DFT results

HSE06+BSE run on Pb3Sb2O8 (space group C2/m) finished: binding energy of the lowest zero-momentum exciton = 0.387 eV, first bright exciton energy E_X = 2.945 eV, refractive index at 589 nm including excitonic effects = 2.550
HSE06+BSE run on LaLuCl2Br4 (space group C2) (remark: doubtful) finished: binding energy of the lowest zero-momentum exciton = 1.725 eV, first bright exciton energy E_X = 3.940 eV, refractive index at 589 nm including excitonic effects = 1.869
HSE06+BSE run on Lu2C2N4O (space group C2/c) (remark: doubtful) finished: binding energy of the lowest zero-momentum exciton = 0.614 eV, refractive index at 589 nm including excitonic effects = 2.235
G0W0+BSE run on xenon (space group Im-3m) finished: binding energy of the lowest zero-momentum exciton = 1.578 eV, first bright exciton energy E_X = 7.858 eV, refractive index at 589 nm including excitonic effects = 1.486; vs experiment: Xe (fcc, Fm-3m): exciton binding energy 1.02 eV (Wannier series Rydberg from n>1 states; n=1 exciton deviates, exciton series spectra); Xe (solid, Fm-3m): refractive index 1.49 (40 K)
G0W0+BSE run on Rb2CsNbO4 (space group I-42m), +4.5% shear strain between [001] and [100] finished: binding energy of the lowest zero-momentum exciton = 0.855 eV, refractive index at 589 nm including excitonic effects = 1.713
HSE06+BSE run on MnRe2O8 (space group P-3m1), +1.5% biaxial strain in the (0001) plane, other dimensions held (remark: not the ground state) finished: binding energy of the lowest zero-momentum exciton = 1.353 eV, first bright exciton energy E_X = 2.895 eV, refractive index at 589 nm including excitonic effects = 2.009
HSE06+BSE run on C4F6 (space group R-3m), under 3 GPa finished: binding energy of the lowest zero-momentum exciton = 4.414 eV, first bright exciton energy E_X = 6.233 eV, refractive index at 589 nm including excitonic effects = 1.544
HSE06+BSE run on C4H8N3O4As (space group P1) finished: binding energy of the lowest zero-momentum exciton = 1.669 eV, first bright exciton energy E_X = 3.148 eV, refractive index at 589 nm including excitonic effects = 1.853